DFT results

| compound | case | method | remark | result |
|---|---|---|---|---|
| W native oxide, modeled as a-WO3 with 4.1 OH/nm² | reaction O-H* + RuO4 → O-RuO3(OH)*, 1.46 nm² periodic slab model | rev-vdW-DF2//r²SCAN+rVV10 | r2SCAN+rVV10 missed its lab check on barriers; a lower path may exist; one patch of a glass that a learned potential made | activation barrier (from the adsorbed state) 1.18 eV; transition-state energy (relative to the separated reactants) 0.68 eV |
| 2×1-reconstructed Si(100) with both atoms of each dimer terminated by one H apiece | reaction SiCl4 → SiCl3* + Cl* (opening one of the surface's Si-Si bonds), 1.18 nm² periodic slab model | r²SCAN+rVV10 | this method missed its lab check on barriers; other bonds change too | activation barrier (from the adsorbed state) 2.11 eV; transition-state energy (relative to the separated reactants) 1.81 eV |
| Si(001)-(2×1):H surface, apart from the reacting sites | reaction GeH3* → GeH* + H2(g) (elimination from an adsorbed fragment; the group's H leaves with one of its own H atoms) at the two atoms of one dimer (Ge-GeH3 and Ge-H), 2.36 nm² simulation cell | ωB97M-V//r²SCAN+rVV10 | not checked against measurements; a lower path may exist | activation barrier 2.01 eV; reverse barrier (from the adsorbed products) 0.67 eV |
| non-crystalline SiO2 with 4.1 surface OH groups per square nanometer | reaction [C2H3O2]* + Ru(acac)3 → acac* + [C2H3O2]Ru(acac)2 (Ru(acac)3 = tris(acetylacetonato)ruthenium) at a full inhibitor layer of acetic acid (bound by AcOH + OH* → C2H3O2* + H2O; 3.4 per nm²), less one molecule per cell,, 1.45 nm² periodic slab model | r²SCAN+rVV10 | not checked against measurements; crowded by its periodic images; one patch of a glass that a learned potential made; the slab has a lower form | activation barrier (from the adsorbed state) 2.25 eV |
| clean germanium (001) 2×1 surface under an equibiaxial in-plane strain of −1.5% | reaction SiH2Cl2(g) → SiHCl2* + H* (dissociative adsorption) at the two atoms of one dimer (bare Ge and bare Ge), 2.48 nm² simulation cell | HSE06-D3(BJ)//r²SCAN+rVV10 | r2SCAN+rVV10 missed its lab check on barriers | activation barrier (from the adsorbed state) 0.61 eV; transition-state energy (relative to the separated reactants) 0.02 eV; reverse barrier 1.83 eV; overall barrier (largest rise from any state to a later one) 0.61 eV |
| hydroxylated monoclinic HfO2(-111) surface with terminal and bridging OH densities of 2.3 and 2.3 nm⁻², respectively | reaction O-H* + SiPh(OMe)3 → O-SiPh(OMe)2* + MeOH (first ligand exchange), 1.31 nm² simulation cell | RPBE//r²SCAN+rVV10 | r2SCAN+rVV10 missed its lab check on barriers; a higher saddle may lie on the way; the saddle covers only a later part of the step | activation barrier (from the start of the path) 0.77 eV; transition-state energy (relative to the separated reactants) 1.25 eV; reverse barrier (from the adsorbed products) 1.89 eV; overall barrier (largest rise from any state to a later one, desorption included) 1.25 eV |
| bare TiSi2 (C54) (001) | reaction [C5H4N]* + MoO2Cl2 → Cl* + [C5H4N]MoO2Cl* at a full inhibitor layer of pyridine (bound by pyridine → C5H4N* + H*; 3.8 per nm²), 1.57 nm² periodic slab model | optB88-vdW//r²SCAN+rVV10 | not checked against measurements; from a constrained structure, not a true saddle; the adsorbed precursor is ionized, so this holds only at about one per cell; the slab has a lower form | activation barrier (from the adsorbed state) 1.14 eV |
| beta-Si3N4 (0001) surface bearing 6.0 NH2 and 6.0 NH per nm² | etch step (*N)2(*NH)Si(NH2) + HF(g) → (*N)2(*NH)SiF + NH3(g) (HF replacing NH2, with a neighbouring group of the surface as the proton's relay), in-plane supercell area: 1.50 nm2 | rev-vdW-DF2//r²SCAN+rVV10 | r2SCAN+rVV10 missed its lab check on barriers; a higher saddle may lie on the way; the saddle covers only a later part of the step | activation barrier (from the adsorbed state) 1.57 eV; transition-state energy (relative to the separated reactants) 0.84 eV |
| amorphous Al2O3 with 7.2 F per nm² | ligand transfer F* + SiCl2(CH3)2 → Cl* + SiFCl(CH3)2, which hands Cl to a top Al atom (originally bonded to 2 O and 2 F), 1.11 nm² cell | rev-vdW-DF2//r²SCAN+rVV10 | r2SCAN+rVV10 missed its lab check on barriers; one patch of a glass that a learned potential made; the barrier may be largely the molecule's release from another site; the surface is metastable, as it has a lower form | activation barrier (from the adsorbed state) 0.80 eV; transition-state energy (relative to the separated reactants) 0.10 eV; reverse barrier (from the adsorbed products) 0.86 eV |
| GaN(000-1) surface with hydrogen adatoms | reaction Al(CH3)3(g) + H* → Al(CH3)2* + CH4(g) (exchange with a surface group; the molecule's C atom bonds to the surface group's H atom, and the rest of the molecule stays on the surface) at a surface N atom, 3/4 ML H, 1.05 nm² supercell | rev-vdW-DF2//r²SCAN+rVV10 | not checked against measurements | activation barrier (from the adsorbed state) 1.28 eV; transition-state energy (relative to the separated reactants) -0.76 eV; reverse barrier (from the adsorbed products) 0.99 eV |
| AlN(10-10), with one NH2 on each top Al and one H on each top N | reaction N-H* + BCl3 → N-BCl2* + HCl (first ligand exchange), 0.93 nm² cell | rev-vdW-DF2//r²SCAN+rVV10 | r2SCAN+rVV10 missed its lab check on barriers; a lower path may exist | activation barrier (from the adsorbed state) 0.21 eV; transition-state energy (relative to the separated reactants) -1.36 eV; reverse barrier (from an intermediate) 0.20 eV; overall barrier (largest rise from any state to a later one, desorption included) 1.19 eV |
| non-crystalline InGaZnO4 with 6.9 surface OH per nm² | reaction O-SiH2(NEt2)* + H2O → O-SiH2(OH)* + HNEt2 (co-reactant's ligand exchange; following O-H* + SiH2(NEt2)2 → O-SiH2(NEt2)* + HNEt2; the grafted Si is bonded to one O of the surface), 1.16 nm² simulation cell | r²SCAN+rVV10 | this method missed its lab check on barriers; a lower path may exist; one patch of a glass that a learned potential made | activation barrier (from the adsorbed state) 0.73 eV; transition-state energy (relative to the separated reactants) -0.11 eV; reverse barrier (from the adsorbed products) 1.00 eV; overall barrier (largest rise from any state to a later one, desorption included) 0.76 eV |
| non-crystalline TiO2 with 4.1 surface OH groups per square nanometer | reaction O-H* + HfCp2Cl2 → O-Hf(C5H5)Cl2* + CpH (with further changes of bonds; HfCp2Cl2 = dichlorobis(cyclopentadienyl)hafnium), 1.46 nm² periodic slab model | r²SCAN+rVV10 | this method missed its lab check on barriers; one patch of a glass that a learned potential made | activation barrier (from the adsorbed state) 0.74 eV; transition-state energy (relative to the separated reactants) -0.67 eV |
| H-covered diamond(111) | reaction CH3(g) + H* → CH4(g) (abstraction by a radical) at a surface C atom, 0.88 nm² simulation cell | ωB97M-V//r²SCAN+rVV10 with a CCSD(T) cluster correction | r2SCAN+rVV10 missed its lab check on barriers | activation barrier (from the adsorbed state) 0.55 eV; transition-state energy (relative to the separated reactants) 0.42 eV; reverse barrier (from the adsorbed products) 0.74 eV; overall barrier (largest rise from any state to a later one, desorption included) 0.55 eV |
| fluorinated silica glass (SiOF) at 7 at.% F (simulated as Si36F8O68) | reaction Si-F + HCl → Si-Cl + HF of one molecule with one Si-F bond, via the lowest-energy TS located among the bonds studied | PBE0-D3(BJ) on r²SCAN+rVV10 geometries | barely checked against measurements; the glass is a bond-switching model; probably about 0.2 eV too low, to judge by coupled cluster on molecules | activation barrier (from the molecule's lowest state beside the bond) 1.70 eV |